LaYV2O8 (space group I-4m2, tetragonal) by DFT (PBEsol) => G_VRH 41.45 GPa, Young's modulus E in the Hill approximation 112.0 GPa, highest Gamma-point phonon wavenumber of the calculated cell 891.9 cm⁻¹, mixing enthalpy with respect to I41/amd LaVO4 and I41/amd YVO4 15.64 meV/atom, ν_VRH 0.351, longitudinal acoustic velocity (polycrystalline average) 6.324 km s⁻¹